Computed values

barium peroxide (BaO2) (I4/mmm, tetragonal) (on the lattice of SrO2) was studied in GW (G0W0 from PBE), where its calculated Eg^dir equals 4.208 eV.